Simulation summary

Within HISS, a Ga vacancy near the Si3N4 interface on both polar faces of Al0.25Ga0.75N (3.9 Å into the Al0.25Ga0.75N from interface 2, the N face, (000-1), of Al0.25Ga0.75N against Si3N4, at a site bonded to 4 N, Fermi level at the VBM of Al0.25Ga0.75N, against α-Ga) (remark: one site in one model; the defect moves or rebonds away from this site; a hybrid's energy for a metal is a doubtful reference; not checked against measurements) is found to have a defect formation energy in charge state +4 of 3.19 eV, a defect formation energy in charge state +3 of 3.86 eV, a defect formation energy in charge state +2 of 5.40 eV and a defect formation energy in charge state -2 of 12.19 eV. Within optB88-vdW//rev-vdW-DF2, the reaction Ru(CO)4* → Ru(CO)3* + CO* on Al-terminated RuAl(100) precovered with 1.9 CH3CH(CH2)CH3 per nm² (1.07 nm² cell) (remark: the same calculation in rev-vdW-DF2 missed its lab check on clean surfaces' barriers; the top lies below the separated reactants or products) is found to have a transition-state energy referenced to the vapor-phase reactant of -2.99 eV and a transition-state energy relative to that on the clean surface, both referenced to the gas phase of 0.08 eV.